a (111)-oriented TaFr$_{2}$Cl$_{6}$ surface (Fm$\bar{3}$m, #225) (18.0 Å film) was studied in r²SCAN+SOC, where its workfunction equals 3.21 eV.
Within GAM, a (010)-oriented InPt$_{2}$Sr$_{2}$ surface (C2/c, #15) (11.9 Å film) is found to have a workfunction of 3.03 eV.
a (001)-oriented NiNbSi surface (Pnma, #62) (10.5 Å film) was studied in r2SCAN meta-GGA, where its workfunction equals 4.13 eV.
a (110)-oriented MoAs$_{2}$ surface (C2/m, #12) (12.1 Å film) was studied in WC, where its workfunction equals 4.80 eV.
a (100)-oriented marcasite-type NiSe$_{2}$ surface (7.3 Å film) was studied in GGA-PBEsol, where its workfunction equals 4.98 eV.
Au substituting for Pt in a sheet of PtPdTe3S (1 in 4) was studied in vdW-DF-cx (remark: doubtful), where its workfunction equals 4.45 eV.
A film with its surfaces parallel to the (001) planes of Al$_{8}$Rh$_{2}$Fe (about 11 Å thick (on the ordered crystal's own axes)) was studied in HSE06 hybrid DFT (remark: not the ground state; doubtful), where its workfunction equals 4.59 eV.
a (100)-oriented In$_{3}$Ag$_{8}$ surface (C2/m, #12) (13.5 Å film) was studied in DFT-LDA, where its workfunction equals 4.25 eV.